Simulation summary

Pb$_{2}$SnNbO$_{6}$ [P4/mmm, No. 123]
functional: r2SCAN
volume per atom: 14 Å3/atom

Zr2InN [P63/mmc], -1% uniaxial strain along [0001]
functional: PBEsol
volume per atom: 17 Å3/atom